First-principles data

Formula & Space group & Case & Method & Result \\
\hline
InSb$_{3}$Te$_{6}$ & Pm, No. 6 & - & rev-vdW-DF2 & theoretical E$_{gap}$ 0.00 eV \\
CsLi$_{2}$Sb (cesium lithium antimonide) & Pmmn, No. 59 & (100) surface, 4.8 Å thick film & PET-MAD-S 1.6 (machine-learned potential) & E$_{surf}$ 0.39 J/m² \\